Q: What does ωB97X-D3(BJ) give for gaseous GaCpCl2 (name: dichloro(cyclopentadienyl)gallium)?
A: The largest Cl-Ga-Cp angle is 142 degrees.